{"formula": "wurtzite AlN", "sg": "P63mc", "case": "Be on Al's site next to Ge on Al's site, charge -1, spin 1/2, about Cs symmetry, nucleus: Al with 4 N at 1.86 to 1.90 Å, 3.16 Å from the atom with the most spin, mean of 2 alike", "xc": "HSE06", "remark": "this charge is never the stable one; rough, as it's sensitive to the k-mesh; the isotropic part lacks core polarization", "isotropic ²⁷Al hyperfine coupling a [MHz]": 13.5, "axial ²⁷Al hyperfine coupling b (A∥ = a + 2b) [MHz]": 1.46}
{"formula": "free-standing α-Al2O3 in the corundum structure (R-3c, (11-20) slab, thickness = 6 cation layers)", "case": "indexed with a = 4.8 Å, b = 4.8 Å, c = 13.0 Å, 1 × (3 O → 2 N) per face per 36 Å² cell", "xc": "one-shot HSE06 on r2SCAN+rVV10 orbitals and geometries", "remark": "not checked against measurements", "surface energy (mean of both faces, relative to the crystal and free NH3 and H2O at 0 K) [J/m2]": 4.24, "energy relative to the bulk α (corundum, R-3c) phase and free NH3 and H2O at 0 K [meV per cation]": 784.1, "energy change from the bare film (per 3 O replaced by 2 N, taking up NH3 and giving off H2O, negative if favorable) [eV]": 4.691, "change in ionisation energy from the bare film (from the bulk band edge, mean of both faces) [eV]": -1.19}
{"formula": "interstitial H in amorphous In-W oxide (In:W = 5:1)", "case": "charge 0, with H bonded to In at 1.92 Å, In at 2.39 Å, and 1.92 Å from the nearest O", "xc": "r²SCAN", "remark": "a learned potential made the glass", "Bader charge of H [e]": -0.13}
{"formula": "one Ne atom on free-standing graphene with a divacancy whose 4 rim atoms are replaced by O", "case": "at the TS for diffusion through the layer", "xc": "r2SCAN+rVV10", "widening of the opening (mean in-plane move of the nearest C atoms away from the guest) [Å]": 0.01}
{"formula": "4H-SiC(0001) with one Si–OH bond at every outermost Si atom", "case": "band of the bend of OH bonded to Hf and Si (2 modes per cell) at the reacting site after the step O-H* + HfCl4 → O-HfCl3* + HCl, simulation cell of 1.0 nm²", "xc": "rev-vdW-DF2", "remark": "not checked against measurements; an idealized termination; the product may have lower forms", "infrared intensity (per cell, field normal to the surface) [km/mol]": 140}
{"formula": "dissociation of adsorbed CH3CH2OH into CH3CHOH* and H* on Ru(0001) bearing 1.3 2,4-dimethylpentadienyl per nm²", "case": "1.59 nm² cell, dmpd: 2,4-dimethylpentadienyl", "xc": "RPBE//rev-vdW-DF2", "remark": "the clean surface's cell may differ in width", "energy of the transition state less that on the clean surface, both relative to the gas [eV]": 0.22}
{"formula": "pristine tantalum (110) substrate", "case": "surface Ta atom (bonded to 10 Ta, and to Cl and Hf of the adsorbate; 0.1 Å below the adsorbate-free surface's top heavy atom; one of 2 alike) beside intact adsorbed HfCl4, θ = 0.81 nm⁻²", "xc": "r2SCAN+rVV10", "remark": "partly dissociated, with a bond stretched by over 18%", "shortest bond length Ta-Ta [Å]": 2.73, "longest bond length Ta-Ta [Å]": 3.30, "bond length Ta-Cl (to the adsorbate) [Å]": 2.61, "bond length Ta-Hf (to the adsorbate) [Å]": 2.76}
{"formula": "a-SiOₓ with x = 1.75 and one extra Co atom", "case": "mean over the most stable site of each cell", "xc": "r²SCAN", "remark": "not checked against measurements; the glass is a bond-switching model; charge or spin leaves the guest in some cells; inside a band", "transition level above valence band (+3/+2) [eV]": -1.02}
{"formula": "amorphous multicomponent oxide with In, Ga and Zn cations in a mole ratio of 3:2:1", "case": "O atom (bonded to 3 In and 1 Ga; 2.66 Å from the defect) at an O vacancy holding one H (charge +1; as H on metal; the missing O was bonded to 3 In and 1 Ga; nearest metals In at 2.1 Å, In at 2.3 Å, In at 2.3 Å, Ga at 2.4 Å and Ga at 3.7 Å)", "xc": "r²SCAN", "remark": "such values missed their lab check; a learned potential made the glass", "quadrupole coupling C_Q of ¹⁷O [MHz]": 1.80, "field-gradient asymmetry η": 0.86}
{"formula": "HfZrO4", "sg": "Pc", "case": "C on O's site next to C on O's site, polar orthorhombic phase, Hf and Zr in alternate (001) planes, charge +1, spin 1/2, on the O site with 2 Hf and 2 Zr at a mean 2.19 Å and the O site with 2 Hf and 2 Zr at a mean 2.19 Å, about C1 symmetry, nucleus: C with 1 C at 1.30 Å, 2 Zr at 2.27 to 2.32 Å and 2 Hf at 2.52 to 2.89 Å, part of the defect, 1.3 Å from the atom with the most spin", "xc": "r2SCAN on HSE06 geometries", "remark": "this charge is never the stable one; in a test radical the isotropic part was over 25% off the all-electron value", "isotropic ¹³C hyperfine coupling a [MHz]": 0.34, "axial ¹³C hyperfine coupling b (A∥ = a + 2b) [MHz]": 20.8}
{"formula": "anatase titanium dioxide", "sg": "No. 141", "case": "nitrogen at the oxygen position adjacent to fluorine at the oxygen position (NO–FO), +1 charge state, S = 1/2, symmetry close to Cs", "xc": "HSE06", "remark": "this charge is never the stable one", "net spin on all the F atoms [electrons]": 0.00, "net spin on all the N atoms [electrons]": 0.86, "net spin on all the O atoms [electrons]": 0.18, "net spin on all the Ti atoms [electrons]": -0.04}
{"formula": "zircon-type hafnium silicate", "case": "phosphorus at the silicon position adjacent to lanthanum at the hafnium position (PSi–LaHf), charge -1, spin 1/2, about C1 symmetry, nucleus: Hf with 8 O at 2.11 to 2.27 Å, 3.68 Å from the atom with the most spin", "xc": "PBEsol on HSE06 geometries", "remark": "this charge is never the stable one", "net spin on the atom (in its Voronoi cell) [electrons]": 0.012}
{"formula": "aqueous reaction Si(OH)3-NHSiH3 + HF2⁻ (Si–N scission, SiN_x cluster model)", "case": "2 additional explicit waters, etchant concentration 1 mol/L, associative mechanism, alternative to the lowest-energy path located", "xc": "PBE0-D3(BJ)/SMD//B3LYP-D4", "remark": "this method missed its lab check; ωB97M-V's Si-N barriers are far below those from measured etch rates", "Gibbs energy barrier at 25 °C (largest rise from the reactants or any minimum reached first) [kJ/mol]": 61.2}
{"formula": "interfacial diffusion of Mg at the Cu(111)/Ru(0001) coincidence interface", "case": "13:12 coincidence cell, rotation angle 16.1°, Ru strained by -2.7% and -2.7%", "xc": "PBEsol", "remark": "the same calculation in r2SCAN missed its lab check; an idealized interface", "energy of the substitutional Mg above the most stable state of Mg there [eV]": 0.00, "energy of the pair of substitutional Mg and a vacancy on Cu sites above the most stable state of Mg there [eV]": 0.74}
{"formula": "pristine copper (100) substrate", "case": "surface Cu atom (bonded to 8 Cu, and to O of the adsorbate; 0.1 Å above the adsorbate-free surface's top heavy atom; one of 3 alike) beside intact adsorbed MoO2Cl2, θ = 0.99 nm⁻²", "xc": "RPBE ΔSCF on r2SCAN+rVV10 geometries", "remark": "its lab check passed, but had no case like this; at best metastable, as a reacted form is lower", "core-level Cu 2p3/2 binding energy (from the Fermi level, calibrated to one measured line) [eV]": 932.53, "core-level Cu 2p3/2 binding-energy shift (relative to the substrate's own line) [eV]": -0.28}
{"formula": "elementary step Ta(CH3)* → Ta(CH2)* + H* on the N-terminated (10-11) surface of ε-phase TaN", "xc": "r2SCAN+rVV10//rev-vdW-DF2", "remark": "the same calculation in rev-vdW-DF2 missed its lab check", "activation barrier from the adsorbed reactant [eV]": 0.47}
{"formula": "Al2O3 film on the Si(001) substrate", "case": "O atom (bonded to 3 Al at 1.83 to 1.85 Å; 2.3 Å from the defect's centre; 2.7 Å into the amorphous Al2O3 from the interface) at an O vacancy (charge 0; 2.8 Å into the amorphous Al2O3 from the interface) in a stack", "xc": "PBEsol ΔSCF on HSE06 geometries", "remark": "atoms' shifts narrowly missed their lab check; one small model of the interface", "core-level O 1s binding-energy shift (relative to the mean line inside the amorphous Al2O3 without the defect) [eV]": -0.21, "initial-state part of the O 1s shift (relative to the mean line inside the amorphous Al2O3 without the defect) [eV]": 0.29, "final-state (screening) part of the O 1s shift (relative to the mean line inside the amorphous Al2O3 without the defect) [eV]": -0.50}
{"formula": "amorphous multicomponent oxide with In, Ga and Zn cations in a mole ratio of 1:4:1", "case": "nearest metal to an H on metal at an O vacancy holding one H (charge -1; with two electrons trapped on metals)", "xc": "HSE06 ΔSCF on r2SCAN geometries", "remark": "not checked against measurements; a learned potential made the glass; some sites may ionize in a larger cell; some sites include a lasting rearrangement of the glass; most sites are probably less stable than at charge +1", "scatter (1σ) of the core-level Ga 2p binding-energy shift (over 19 sites where that is Ga) [eV]": 0.32, "scatter (1σ) of the core-level Zn 2p binding-energy shift (over 6 sites where that is Zn) [eV]": 0.41}
{"formula": "oxygen-vacancy complex with 2 hydrogen atoms near the interface of Al2O3-capped 4H-SiC(0001)", "case": "0.8 Å into a-Al2O3 from interface 1, Al2O3/4H-SiC(0001) (Si face)", "xc": "HISS", "remark": "one site in one model; the same calculation in HSE06 missed its lab check", "transition level above valence band of 4H-SiC (+2/0) [eV]": 2.17}
{"formula": "amorphous In-Zn mixed oxide with a molar In-to-Zn ratio of 2:1", "case": "O atom (neighbours In at 2.15 Å (which has 6 O), In at 2.17 Å (5 O), In at 2.28 Å (6 O), In at 2.37 Å (5 O); 2.5 Å from the defect) at an O vacancy (charge +2; the missing O was bonded to 3 In; nearest metals In at 2.3 Å, In at 2.7 Å, In at 2.8 Å, Zn at 2.9 Å and Zn at 3.0 Å)", "xc": "r2SCAN with half a core hole", "remark": "such values missed their lab check; a learned potential made the glass; includes a lasting rearrangement of the glass", "shift of the onset of the O K-edge absorption (relative to the same atom without the defect) [eV]": -0.70, "shift of the centroid of the O K-edge absorption (relative to the same atom without the defect) [eV]": -0.49}
{"formula": "amorphous multicomponent oxide with In, Ga and Zn cations in a mole ratio of 1:1:2", "case": "O atom (neighbours Zn at 1.90 Å (which has 4 O), Zn at 2.02 Å (4 O), In at 2.11 Å (6 O), In at 2.20 Å (6 O)), pristine structure from quench run 7, 1 eV line broadening, absolute energy scale set by the measured peak of ZnO", "xc": "r2SCAN with half a core hole", "remark": "such values missed their lab check; a learned potential made the glass", "onset of the O K-edge absorption (where the cross-section reaches 0.25 Mb) [eV]": 532.07, "centroid of the O K-edge absorption (over 528 to 548 eV) [eV]": 538.81, "peak energy of the O K-edge absorption (1st of 2 peaks) [eV]": 534.5, "peak energy of the O K-edge absorption (2nd of 2 peaks) [eV]": 538.4}
{"formula": "slab model of the orthorhombic Pca21 Hf0.5Zr0.5O2 (001) surface (free-standing, 6 cation layers)", "case": "polar c axis, alternate Hf and Zr layers, 1 × 2 in-plane cell, OH⁻/H⁺ passivation (2 of each, OH⁻ on the positive face, H⁺ on the negative face), 1 Mg-for-Hf substitution and 1 O vacancy per 53 Å² cell, dopants in the outermost cation plane at the negative face", "xc": "LDA on r2SCAN+rVV10 geometries", "remark": "not checked against measurements; includes a lasting rearrangement of the host; sensitive to the arrangement of H", "change on doping in the vacuum-level step (polarization's positive face minus polarization's negative face) [eV]": 0.06}
{"formula": "MoCl5(a) → MoCl4(a) + Cl(a) on the Mo(321) surface with a preadsorbed silicon density of 5.4 atoms/nm²", "case": "A = 1.11 nm²", "xc": "optB88-vdW//rev-vdW-DF2", "remark": "the same calculation in rev-vdW-DF2 missed its lab check on clean surfaces' barriers", "energy of the transition state relative to the gas-phase reactant [eV]": -4.13}
{"formula": "periclase (magnesium oxide)", "case": "boron at the magnesium position adjacent to aluminum at the magnesium position (BMg–AlMg), charge +2, Cs symmetry, local vibrational mode: the 3rd highest of 4, mostly of atoms other than the defect's B and Al", "xc": "r²SCAN", "share of the mode's kinetic energy (on an O 1.41 Å from the defect's B, the highest in share of 3 such)": 0.32, "share of the mode's kinetic energy (on an O 1.41 Å from the defect's B, the 2nd highest in share of 3 such)": 0.31, "share of the mode's kinetic energy (on an O 1.41 Å from the defect's B, the 3rd highest in share of 3 such)": 0.31, "share of the mode's kinetic energy (on the defect's B)": 0.04}